Computed values

| formula | space group | functional | formation energy from the elements [eV per atom] |
|---|---|---|---|
| Cs3BiO3 | I-43m, #217 | HSE06 hybrid DFT | -1.3 |